Simulation summary

Yb-doped tetragonal (P42/nmc) ZrO$_2$ with Yb on 12.5% of cation sites and compensating vacancies on 3.12% of O sites, unstressed, disorder represented by a single Zr$_{28}$Yb$_4$O$_{62}$ quasirandom cell by LDA (remark: the same calculation in r2SCAN+rVV10 missed its lab check) -> relative energy (polar Pca2_1 phase = 0) -56.6 meV per formula unit
monoclinic (P21/c) HfO$_2$ where Y and Ce occupy 12.5% and 6.25% of the cation sites and compensating vacancies occupy 3.12% of the O sites, unstressed, disorder represented by a single Hf$_{26}$Y$_4$Ce$_2$O$_{62}$ quasirandom cell by GGA-PBEsol (remark: not checked against measurements; the polar phase is strongly distorted) -> relative energy (polar Pca2_1 phase = 0) -8.5 meV per formula unit
non-polar orthorhombic (Pbcn) HfO2 with Si on 6.25% of the cation sites, with the dopants filling adjacent cation planes in turn, normal to the polar phase's b axis, stress-free, Hf30Si2O64 cell by r2SCAN+rVV10 (remark: not checked against measurements) -> relative energy (polar Pca2_1 phase = 0) 33.3 meV per formula unit
monoclinic (P21/c) HfO2 with Si on 9.38% of the cation sites, stress-free, one quasi-random Hf29Si3O64 cell by GGA-PBEsol (remark: not checked against measurements; the polar phase is strongly distorted; the monoclinic phase is strongly distorted) -> relative energy (polar Pca2_1 phase = 0) -45.9 meV per formula unit
monoclinic Hf$_{0.5}$Zr$_{0.5}$O$_2$ (P21/c) alloyed with Ge at 6.25% of the metal sites, unstressed, disorder represented by a single Hf$_{15}$Zr$_{15}$Ge$_2$O$_{64}$ quasirandom cell by HSE06 on r2SCAN+rVV10 geometries (remark: not checked against measurements) -> relative energy (polar Pca2_1 phase = 0) -60.1 meV per formula unit
monoclinic (P21/c) ZrO2 with La on 12.5% of the cation sites, Ce on 6.25% of the cation sites and compensating vacancies on 3.12% of the O sites, stress-free, one quasi-random Zr26La4Ce2O62 cell by LDA (remark: not checked against measurements; the polar phase is strongly distorted) -> relative energy (polar Pca2_1 phase = 0) 47.2 meV per formula unit
antipolar orthorhombic (Pbca) Hf0.5Zr0.5O2 with Gd on 6.25% of the cation sites, Ti on 3.12% of the cation sites and compensating vacancies on 1.56% of the O sites, stress-free, one quasi-random Zr15Hf14Gd2TiO63 cell by r²SCAN (remark: not checked against measurements) -> relative energy (polar Pca2_1 phase = 0) -6.8 meV per formula unit
non-polar orthorhombic (Pbcn) HfO2 with Al on 12.5% of the cation sites and compensating vacancies on 3.12% of the O sites, with the dopants filling adjacent cation planes in turn, normal to the polar phase's a axis, stress-free, Hf28Al4O62 cell by r²SCAN (remark: not checked against measurements) -> relative energy (polar Pca2_1 phase = 0) -6.9 meV per formula unit